[DFT (r2SCAN)] Pd2Au2Ag3(110) surface [C2/m, monoclinic], 7.3 Å thick film: nearest-neighbor distance averaged over all atoms = 2.759 angstrom, vertical distance between the film's topmost and bottommost nuclei = 6.613 angstrom, shortest nearest-neighbor distance = 2.741 angstrom